ordered Mg$_{0.625}$Zn$_{0.375}$ (Cmmm) was studied in DFT-r2SCAN, where its 3d orbital population per Zn atom (occupied states) equals 10 and its mean energy of the filled zinc 3d states measured from the Fermi level equals -7.59 eV.
La$_3$CoSb (Pm-3m) was studied in r²SCAN+rVV10, where its bare Drude plasma energy equals 2.83 eV, its ħω of the lowest plasmon equals 9.86 eV, its absorptance averaged over the solar spectrum in the opaque limit equals 47 %, its daylight transmission at 10 nm thickness equals 33 % and its mean imaginary part of the interband dielectric function from 800 to 2500 nm equals 32.